[PBE] ordered CdS0.25Se0.25Te0.5 (space group R3m, #160), (0001) biaxial strain, ε = +4.5% (remark: doubtful: the gap is so narrow that the bands may be inverted): hole effective mass (harmonic mean over directions) = 0.215 m_e